DFT results

r2SCAN+rVV10 run on PbAl5Ni6 (space group Cmmm) finished: density of states within about 0.4 eV of the Fermi level = 0.397 states/eV per atom
DFT-PBEsol run on NiPt3 (space group P4/nmm) finished: density = 19.23 g/cm³, mean distance to the nearest neighbour = 2.616 Å, lattice constant a = 2.738 Å, lattice constant c = 14.84 Å, mean distance from the Ni site to its 12 nearest neighbours = 2.576 Å
DFT-PBEsol run on ZnAu2SiS3Te (space group Cm) finished: mean distance from the Zn site to its 6 nearest neighbours = 2.678 Å
MS2 run on BiS (space group P-3m1) finished: calculated band gap = 0.00 eV
DFT-HSE06 run on Pd2PtMg (space group P4/mmm) finished: elastic Debye temperature = 278.6 K
DFT (LDA) run on PtSn2S3Se3 (space group P3m1) (remark: doubtful: it includes the strain energy of another functional's geometry) finished: formation energy = -0.42 eV/atom
DFT-PBEsol run on AuYO2 (space group P63/mmc), [11-20] axis strained uniaxially by +1.5% finished: mean electron effective mass = 0.42 m_e
PBEsol+DMFT run on ZnNi2Co (space group P4/mmm) finished: largest lasting moment of a d shell in the paramagnet = 1.268 μB, largest instantaneous moment of a d shell = 1.683 μB, mass enhancement of the quasiparticles = 3.311
DFT-r2SCAN run on Zr3CaSrO8 (space group Cm) finished: volume = 14.8 Å³/atom
DFT-r2SCAN run on HfBaSb2O8 (space group C2/m), (001) in-plane biaxial strain of +1.5% finished: mean electron effective mass = 0.48 m_e
DFT-PBEsol run on SrFe7O12 (space group Im-3) finished: density of states within about 0.4 eV of the Fermi level = 0.849 states/eV per atom, spin polarisation near the Fermi level = -76.06 %, largest spin moment on one atom = 2.652 μB
HSE03 run on Al4NiCo2Ru (space group P4/mmm), (100) in-plane biaxial strain of +1.2% finished: density of states within about 0.2 eV of the Fermi level = 0.234 states/eV per atom, spin polarisation near the Fermi level = 8.77 %, largest spin moment on one atom = 1.290 μB